Calculated properties

crystal; space group; system; theory; remark; result
N + Pt system (two neutral atoms in free space); -; lowest-lying state found, central collision (b = 0), energy in the centre-of-mass frame; scalar-relativistic ωB97M-V; not checked against measurements; "distance of closest approach (at 300 eV) 0.671 Å; distance of closest approach (at 1000 eV) 0.4705 Å; distance of closest approach (at 3000 eV) 0.3165 Å"
reactant complex of the gas-phase reaction MoOF4 + cyclo[NHSiH2NHSiH2] → Mo(cyclo[NSiH2NHSiH2])(OH)F4; -; "singlet; second reactant: a molecular model of a silazane ring of two Si; surface modeled: silicon nitride"; PW6B95-D3(BJ)//ωB97X-D3(BJ); "not checked against measurements; a structure keeps a stray imaginary mode"; enthalpy at 298 K relative to the separated reactants -43.7 kJ/mol
amorphous Ga2O3; -; "O atom (bonded to 3 Ga; 3.08 Å from the defect) at an O vacancy holding one H (charge +1; as H on metal; the missing O was bonded to 4 Ga; nearest metals Ga at 1.8 Å, Ga at 2.1 Å, Ga at 2.2 Å, Ga at 2.3 Å and Ga at 3.4 Å)"; HSE06 on r2SCAN geometries; "such values missed their lab check; a learned potential made the glass"; quadrupole coupling C_Q of ¹⁷O 5.90 MHz
Cl–Si(100)(2×1) with one Si–Cl bond per dimer atom; -; "F atom (in C2HF3O2; bonded to C; one of 3 alike) of reacted CF3COOH (inserted into a surface Si-Si bond), surface coverage 0.85 nm⁻²"; r2SCAN ΔSCF on r2SCAN+rVV10 geometries; "not checked against measurements; other products may be lower"; "core-level F 1s binding-energy shift (relative to F bonded to C in gaseous CF3COOH) -1.44 eV; initial-state part of the F 1s shift (relative to F bonded to C in gaseous CF3COOH) 0.28 eV; final-state (screening) part of the F 1s shift (relative to F bonded to C in gaseous CF3COOH) -1.72 eV"
Hf(OMe)4 adsorbed on diamond(100)-(2×1), with one H on each dimer atom; -; molecular adsorbate, areal density 0.99 nm⁻²; RPBE-D3//r2SCAN+rVV10; "not checked against measurements; counts from the monomer, though the vapour can be largely dimers"; adsorption energy (negative if bound) -0.56 eV
SiH3 adsorbed on Co(0001); -; -; rev-vdW-DF2; this method missed its lab check; formation energy (against SiH4(g) and H2(g)) -1.67 eV
wurtzite CoO(0001) with 5.7 bridging OH per nm² (a model of cobalt's native oxide); -; "reaction [C2H3O2]* + MoCl5 → Cl* + [C2H3O2]MoCl4* at a full inhibitor layer of acetic acid (bound by AcOH + OH* → C2H3O2* + H2O; 5.7 per nm²), 1.40 nm² cell"; r2SCAN+rVV10; "not checked against measurements; from a constrained structure, not a true saddle; its electronic state is in doubt"; transition-state energy (relative to the separated reactants) -0.64 eV
rutile TiO2 with 1 B for Ti and 1 F for O in 8 formula units; -; lowest arrangement found, stress-free, space group P1, the ideal rutile cell's axes a ≤ b, single domain at 0 K and fixed strain; PBEsol; "the same calculation in r2SCAN+rVV10 missed its lab check; the cell is polar, so this may be a frozen ferroelectric's response; undoped rutile TiO2 comes out much too soft"; "permittivity between fields of ±1 MV/cm (along b) 93.1; polarization induced by 1 MV/cm (along b, in the stiffer sense) 7.88 μC/cm²; energy density stored at 1 MV/cm (along b, in the stiffer sense) 3.80 J/cm³; polarization induced by 1 MV/cm (along b, in the softer sense) 8.43 μC/cm²; energy density stored at 1 MV/cm (along b, in the softer sense) 4.16 J/cm³"
the aqueous cleavage of the Si-Si bond of Si(SiH3)(SnH3)(OH)-SiH3 (a cluster model of SiGeSn) by F⁻; -; 3 further explicit waters, etchant at 1 mol/L, associative path; LC-ωPBE-D3(BJ)/SMD//B3LYP-D4; "this method missed its lab check; the change with temperature is unreliable"; log10 of the Eyring rate per bond in s⁻¹ (80 °C, 1 mol/L of etchant) -2.1
hydroxylated wurtzite ZnO(10-10), with 3.0 terminal OH, 3.0 bridging OH and 3.0 H2O per nm²; -; "band of the bend of OH bonded to three Zn (the higher in wavenumber of 2 such; 4 modes per cell), 1.3 nm² cell"; PBEsol; such values missed their lab check in r2SCAN+rVV10; harmonic wavenumber (intensity-weighted mean) 1122 cm-1
the reaction SiBr* + H* → HBr* + Si* on Si-terminated tetragonal MoSi2(112); -; -; RPBE//rev-vdW-DF2; the surface itself rearranges; activation barrier from the separately adsorbed reactants 1.28 eV
Mo(110) (clean surface); -; "Mo(CO)6 adsorbed on a full inhibitor layer of methanethiol (bound by MeSH → CH3S* + ½ H2; 7.8 per nm²), A = 1.54 nm² per cell"; r2SCAN+rVV10; -; "shortest distance from the molecule's O to an inhibitor's H 2.61 Å; height of the precursor's Mo above the undisturbed layer's top heavy atom 4.1 Å; net Bader charge of the adsorbed molecule -0.17 e"
splitting of chemisorbed or physisorbed CH2CCH into CH2C* + CH* on aluminum-terminated θ-CuAl2(001); -; -; RPBE//rev-vdW-DF2; not checked against measurements; reaction energy (each species adsorbed separately) 0.05 eV
Sn in place of one Co atom 2.1 Å below the Al/Co-terminated CoAl(110) surface; -; -; RPBE on rescaled rev-vdW-DF2 geometries; "the same calculation in rev-vdW-DF2 missed its lab check on pure metals; metastable, as a structure with a displaced host atom lies over 1 eV lower"; "substitution energy (Sn taken from solid α-Sn, Co returned to ferromagnetic solid Co) 2.76 eV; segregation energy (from the like site 4.1 Å deep, negative if this site is favored) -1.13 eV"
transfer of one H atom from adsorbed cyclo[CH(SiH2)CHCHCHCH] to the surface, giving cyclo[CH(SiH)CHCHCHCH]*, on the silicon-terminated (111) facet of CoSi2; -; -; rev-vdW-DF2; not checked against measurements; reaction energy (each species adsorbed separately) -0.39 eV
diffusion of the Si vacancy along the coincidence interface of tetragonal MoSi2(110) with N-terminated TiN(111); -; matched at 4:9 surface cells, rotated by 0.1°, TiN strained by 0.9% and 0.6%; PBEsol; "the same calculation in r2SCAN missed its lab check; an idealized interface"; segregation energy from the same defect in bulk MoSi2 (negative if bound) -1.30 eV
zinc-blende InP; F-43m; interstitial Ni; r2SCAN+rVV10; -; distance from the Ni atom to its nearest neighbour, P (charge +1) 2.28 Å
Cu2O(100) with 5.6 bridging OH per 100 Å² (model for the native oxide on copper); -; "reaction O-H* + MoCl5 → O-MoCl4* + HCl at a full inhibitor layer of aniline (bound by aniline + OH* → C6H6N* + H2O; 4.2 per nm²), 1.43 nm² periodic slab, gas held at 10 Pa"; transition-state theory on optB88-vdW//r2SCAN+rVV10; "not checked against measurements; the adsorbed precursor is ionized, so this holds only at about one per cell; with estimated vibrations"; "log10 of the net rate per site in s⁻¹, ignoring competing reactions (250 °C) -13.1; log10 of the net rate per site in s⁻¹, ignoring competing reactions (400 °C) -10.2; log10 of the net rate per site in s⁻¹, ignoring competing reactions (550 °C) -8.3"
MgO; Fm-3m; Ge migration by the interstitial mechanism, path: the lowest for long-range travel, charge +2; r2SCAN; not checked against measurements; "migration barrier 1.76 eV; migration volume (positive if pressure raises the barrier) 3.6 Å³; slope of the migration barrier with tensile biaxial strain in the (001) plane (minimum over orientations) -256 meV/%; slope of the migration barrier with tensile biaxial strain in the (001) plane (maximum over orientations) 49 meV/%; slope of the migration barrier with tensile strain under uniaxial stress along [110] (minimum over orientations) -162 meV/%; slope of the migration barrier with tensile strain under uniaxial stress along [110] (maximum over orientations) 23 meV/%"
low-density a-InGaZnO4 (ρ = 5.53 g/cm³); -; Zn atom (bonded to 4 O at 1.96 to 2.26 Å), pristine structure from quench run 4; r2SCAN; "such values missed their lab check; a learned potential made the glass"; "quadrupole coupling C_Q of ⁶⁷Zn 30.1 MHz; field-gradient asymmetry η 0.27"
Ge(100)-p(2×2) (clean, buckled dimers); -; "Si atom (in H8NSi3; bonded to 2 H and N, and to Ge of the surface) of reacted trisilylamine (split into H8NSi3 (on Ge) and H (on Ge)), surface coverage 0.78 nm⁻²"; r2SCAN ΔSCF on r2SCAN+rVV10 geometries; "not checked against measurements; other products may be lower"; "core-level Si 2p3/2 binding-energy shift (relative to Si bonded to 3 H and N in gaseous SiH3(NSi2H6)) -1.53 eV; initial-state part of the Si 2p3/2 shift (relative to Si bonded to 3 H and N in gaseous SiH3(NSi2H6)) 0.83 eV; final-state (screening) part of the Si 2p3/2 shift (relative to Si bonded to 3 H and N in gaseous SiH3(NSi2H6)) -2.36 eV"
SiBrCl3 on Si-terminated C54-TiSi2(111); -; -; detailed balance with unit sticking on optB88-vdW//rev-vdW-DF2; the same calculation in rev-vdW-DF2 missed its lab check on binding energies; "log10 of the desorption rate constant in s⁻¹ (200 °C) 11.6; log10 of the desorption rate constant in s⁻¹ (300 °C) 12.3; log10 of the desorption rate constant in s⁻¹ (400 °C) 12.9"
α-GaN; -; As_Ga, M_tot = 1 μ_B at q = +1, M_tot = 0 μ_B at q = 0; HISS; one charge is never the lowest (negative U); "mass-weighted displacement ΔQ between the charge states (+1/0) 3.18 amu^½ Å; largest displacement of an atom between the charge states (+1/0) 0.54 Å"
amorphous In-Ga oxide (In:Ga = 1:2); -; "O atom (bonded to 3 Ga; 2.84 Å from the defect) at an O vacancy (charge 0; the missing O was bonded to 2 In and 2 Ga; nearest metals Ga at 1.5 Å, In at 1.9 Å, In at 2.3 Å, Ga at 2.5 Å and Ga at 3.4 Å)"; HSE06 on r2SCAN geometries; "such values missed their lab check; a learned potential made the glass"; quadrupole coupling C_Q of ¹⁷O 6.30 MHz
one Mo atom on free-standing graphene with a divacancy; -; where it lands; r2SCAN+rVV10; this method missed its lab check; distance from the sheet's mid-plane 0.95 Å
Ti; No. 194; B interstitial migration, along the fastest axis, parallel to the (001) plane, B2H6 and H2 partial pressures of 1 bar each, dilute-solution approximation, compound formation neglected; r2SCAN+rVV10 + harmonic transition-state theory on rescaled r2SCAN geometries and vibrations; "the same calculation in r2SCAN missed its lab check on diffusivities; beyond the dilute limit, so only a formal value"; "log10 of the permeability in atoms/(m s) (100 °C) 18.6; log10 of the permeability in atoms/(m s) (400 °C) 22.9; log10 of the permeability in atoms/(m s) (800 °C) 25.0"
a-SiO2 (normal density, bond-switching model); -; reaction Si-O + HF → Si-F + H-O of one molecule with one Si-O bond, at a typical Si–O–Si linkage of 157°, breaking bond 1.62 Å, target Si bonded to 4 O, leaving O to 2 Si; rev-vdW-DF2 on r2SCAN+rVV10 geometries; "the same calculation in r2SCAN+rVV10 missed its lab check on reaction energies; the glass is a bond-switching model"; reaction energy (from the free gas and the empty glass, negative if favourable) 0.14 eV
interstitial H in amorphous In-Ga-Zn oxide (In:Ga:Zn = 2:1:2); -; 161-atom sample no. 1; r2SCAN; "a learned potential made the glass; not checked against measurements; the RPA puts such levels lower in energy"; transition level below conduction band (+1/-1, between each charge's most stable site, counting only the hydride at -1) -1.23 eV
anatase TiO2 co-doped with 1 Al and 1 Sb on Ti sites per 16 formula units; -; minimum-energy arrangement among those tried, cell and ions relaxed to zero stress, Pmm2; r2SCAN+rVV10; not checked against measurements; "mean bond length of Ti 1.944 Å; shortest bond of Ti 1.886 Å; effective coordination number of Ti 5.9; largest displacement of Ti from its ideal site 0.09 Å; mean bond length of Al 1.910 Å; shortest bond of Al 1.900 Å"
amorphous oxide with a metal composition of In:Ga:Zn = 1:2:1; -; "O atom (bonded to 2 Ga and 1 Zn; 2.83 Å from the defect) at an O vacancy (charge +2; the missing O was bonded to 1 In, 2 Ga and 1 Zn; nearest metals Ga at 2.4 Å, Zn at 2.5 Å, In at 2.5 Å, Ga at 2.8 Å and Ga at 3.6 Å)"; HSE06 on r2SCAN geometries; "such values missed their lab check; a learned potential made the glass"; quadrupole coupling C_Q of ¹⁷O 5.77 MHz
Al(C2H5)Cp adsorbed on Al-terminated RuAl(100); -; -; RPBE//rev-vdW-DF2; the same calculation in rev-vdW-DF2 missed its lab check; formation energy (against Al(s), CH4(g) and H2(g)) 8.23 eV
isolated slab with 10 metal-atom layers built from bulk P21/c Hf0.5Zr0.5O2 in the (110) orientation; -; bare, with alternating planes of hafnium and zirconium; r2SCAN+rVV10; "the same calculation in HSE06 missed its lab check; the k-mesh can miss a band edge"; "ionisation energy (from the bulk band edge, face with the higher vacuum level) 6.19 eV; ionisation energy (from the bulk band edge, face with the lower vacuum level) 6.11 eV"